Computed values

DFT-r2SCAN predicts that Nb5O9 [P-1] has a K_0 of 194 GPa.

DFT-r2SCAN gives Ca2Pt3AuSi4 [P-4m2] a heat of formation of -0.9 eV per atom.

DFT-r2SCAN predicts that Ag3S4Ti [I-42m, #121] has a volume-normalized absorption cross section of a small nanosphere in water (400–700 nm) of 6.5 μm²/μm³ and a volume-normalized absorption cross section of a small nanosphere in water (700–1350 nm) of 8.5 μm²/μm³.

r2SCAN+rVV10 shifted to the HSE06 gap predicts that C4H2Cl2N2 [P2_1/c, #14] has a n_∞ of 1.78, a high-frequency dielectric constant of 3.18, a refractive index n (λ = 589 nm) of 1.82, a birefringence Δn at long wavelengths of 0.432, a birefringence at 589 nm of 0.474 and an Abbe number of 28.

DFT-r2SCAN predicts that ordered BaPt3Sn0.5Ge0.5 [C2/m, #12] has a real permittivity ε′ at 633 nm of 0.32 and an ε″(633 nm) of 20.

DFT-r2SCAN predicts that Sr2CuUO6 [C2/m] has a heat of formation of -2.8 eV per atom.

DFT-r2SCAN predicts that SrMgO2 [Pnma] has a magnitude of C_Q(Mg) of 6.88 MHz and a highest-frequency Mg NQR line of 2.02 MHz.

DFT-r2SCAN predicts that B2LaNi8Sr [P6/mmm, #191] has a heat of formation of -0.3 eV per atom.

DFT-r2SCAN gives AgHfS2SeTl [P2_1/m, #11] a Se 4p PDOS per atom integrated over occupied states of 4.7, a centroid of the occupied Se 4p PDOS (E_VBM = 0) of -2.65 eV, a S 3p PDOS per atom integrated over occupied states of 4.7 and a centroid of the occupied S 3p PDOS (E_VBM = 0) of -3.34 eV.

DFT-r2SCAN predicts that AgCaCu2F8 [I-4, #82] has a V/N of 13 Å³/atom.

DFT-r2SCAN gives BaO9TeW2 [P2_1, #4] a K_0 of 64 GPa.

DFT-HSE06 gives α-cobalt metavanadate a theoretical smallest direct gap of 3.25 eV.

DFT-r2SCAN gives Ir2RhV [Amm2, #38] an average volume of vanadium atoms by Bader partitioning of 8.6 Å3, an average volume of rhodium atoms by Bader partitioning of 14.1 Å3 and an average volume of iridium atoms by Bader partitioning of 15.9 Å3.

r2SCAN+U+rVV10 predicts that Cl6CoCsY [C2, #5] has an electron mass parallel to the b-axis of 29 m₀ and an effective mass m_n* for electrons 4° away from the a axis of 49 m₀.

DFT-r2SCAN predicts that calcium ruthenium trioxide [Pnma, #62] has an interband ε_2 at 3 eV of 7.5 and an interband ε_2 at 5 eV of 3.8.

DFT-r2SCAN gives Mg8Zn [I4/mmm, #139] a real permittivity ε′ at 633 nm of -33 and an ε″(633 nm) of 9.4.